| Formula | Case | Functional | Remark | Result |
|---|---|---|---|---|
| AlEt3 adsorbed on bare CoSi2(111), ending in a Si-Co-Si trilayer | associative (non-dissociative) adsorption at 0.91 nm⁻² | vdW-DF2 | at best metastable, as a reacted form is lower in r2SCAN+rVV10 | shortest Al_ads–Co_surf bond distance 2.62 Å |
| Al(Me-amd) adsorbed on Al/Co-terminated CoAl(110) | Me-amd: N,N'-dimethylacetamidinate | rev-vdW-DF2 | - | smallest bond length between Al of the adsorbate and Co of the surface 2.40 Å; shortest adsorbate-surface Al-Al bond length 2.80 Å; Al-N bond length of the adsorbed species 1.94 Å; maximum C-N bond length within the adsorbate 1.45 Å; Al-C bond length of the adsorbed species 2.36 Å; carbon–carbon bond length in the adsorbate 1.50 Å |